According to RPBE on rescaled r2SCAN geometries, a free-standing 1.11 nm thick (001) film of NiSi [Pnma] (16 atomic layers, both faces Si-terminated and cut 0.59 Å above the next Ni layer, with 5.9 Cl atoms/nm² adsorbed in an ordered layer on the top face) (remark: not checked against measurements) has an adsorption energy per Cl atom (against ½ Cl2, negative if bound, without zero-point energy) of -2.06 eV.